Simulation summary

aqueous cleavage of the Si-O bond of Si-OH at a corner of the cage Si4O6, whose other corners bear H (a cluster model of SiO2) by OH⁻, 3 further explicit waters, etchant at 1 mol/L, an alternative to the lowest path found, associative path / ωB97M-V/SMD//B3LYP-D4 (remark: this method missed its lab check) / activation free energy at 25 °C (largest rise from the reactants or any earlier minimum) 64.1 kJ mol⁻¹
the aqueous cleavage of the Si-Si bond of SiH(SiH3)(OH)-SiH3 (a cluster model of silicon) by OH⁻ with N(CH3)4⁺, 3 further explicit waters, etchant at 1 mol/L, its parts already together, associative path / LC-ωPBE-D3(BJ)/SMD//B3LYP-D4 (remark: this method missed its lab check) / activation free energy at 25 °C (largest rise from the reactants or any earlier minimum) 53.1 kJ mol⁻¹ / lg(k/s⁻¹) per bond from Eyring theory at 25 °C and c(preassociated etchant) = 1 mol/L 3.5
oxidation by aqueous H₂SO₅ of the Si–Si bond in silicon modeled as a SiHF₂–SiH₃ cluster, 3 further explicit waters, etchant at 1 mol/L, its parts already together, multistep oxidation / ωB97M-V/SMD//B3LYP-D4 (remark: this method missed its lab check) / activation free energy at 25 °C (largest rise from the reactants or any earlier minimum) 69.9 kJ mol⁻¹ / lg(k/s⁻¹) per bond from Eyring theory at 25 °C and c(preassociated etchant) = 1 mol/L 0.6
Si–O bond cleavage in Si(OSiH₃)(OH)F-OSiH₃ (a cluster model of SiO₂) by H₃PO₄ together with H₃O⁺ in aqueous solution, 3 further explicit waters, etchant at 1 mol/L, its parts already together, associative path / LC-ωPBE-D3(BJ)/SMD//B3LYP-D4 (remark: this method missed its lab check) / activation free energy at 25 °C (largest rise from the reactants or any earlier minimum) 68.6 kJ mol⁻¹ / lg(k/s⁻¹) per bond from Eyring theory at 25 °C and c(preassociated etchant) = 1 mol/L 0.8